Simulation summary

1. splitting of surface-bound HCOOH into surface-bound COOH and H on the iridium (111) surface already carrying 1.2 ethylcyclopentadienyl ligands per square nanometer, cell cross-section 1.61 nm^2: harmonic transition-state theory on RPBE//rev-vdW-DF2 (remark: the reactant is unbound in this method, so this means little) log10 k<sub>f</sub>(200 °C) in s⁻¹ 5.3, log10 k<sub>f</sub>(300 °C) in s⁻¹ 6.4, log10 k<sub>f</sub>(400 °C) in s⁻¹ 7.2